Simulation summary

According to LDA, As₂Mo₂P (#44) (remark: doubtful: it includes the strain energy of another functional's geometry) has an energy of mixing from Mo2P3 and Mo2As3 in the P-6m2 structure of 32.19 meV/atom.